rev-vdW-DF2 gives Pt4SSe7 (space group P3m1) an average volume per atom of 20.2 Å3/atom. PBE+D3 gives MgCuPBr (space group P4/mmm, #123) a formation energy per atom of -0.27 eV/atom. DFT (r2SCAN) predicts that Sr2HfTaO6 (space group I4/m) has an average volume per atom of 13.4 Å3/atom. DFT (PBE) gives K₃RbSeTe₄ (space group Imm2, #44) (-1.5% biaxial strain parallel to (001), zero out-of-plane strain) an average nearest-neighbor distance of 3.072 Å and a min. Rb–1NN distance of 3.515 Å. PBE+U gives Rb₂TlVO₄ (space group P2₁/m, #11) a net magnetization of 0.00 μB/atom. CHGNet 0.3.0 (machine-learned potential) gives BaCrSb₂ (space group I4/mmm, #139) (remark: doubtful: it relaxed to a cell whose proportions differ from the given one's by over 8%) an average volume per atom of 30.4 Å3/atom. BLYP+D3 gives Sn₃GeO₈ (space group Pmm2, #25) (remark: doubtful: it includes the strain energy of another functional's geometry) an energy per atom referenced to the Immm atomic arrangement of 7.241 meV/atom. MS2 predicts that NaAgBrI (space group R3m, #160) has a computed energy gap of 2.35 eV. PBE+U predicts that YLu₃V₄O₁₆ (space group C222, #21) has a net magnetization of 0.00 μB/atom. GW (G0W0@PBE) gives Zn₂SSe (space group P4̄m2, #115) a computed direct band gap of 2.533 eV. hybrid DFT (HSE06) gives ZnCr₂O₄ (space group I4₁/amd, #141) (biaxial ε∥ = +2.25%, (001) plane) a net magnetization of 0.00 μB/atom. DFT (PBE) predicts that LaCoO3 (space group Imma) (-3% biaxial strain in the (010) plane) has an electronic density of states near the Fermi level (within about 0.2 eV) of 0.487 states/eV per atom, a spin polarization near the Fermi level of -35.12 % and a largest local magnetic moment (spin contribution) of 0.405 μB.